DFT results

| Formula | Space group | Method | Conduction-band effective mass [m_e] |
|---|---|---|---|
| K2TcI2Br4 | C2/m | r2SCAN+rVV10 | 3.60 |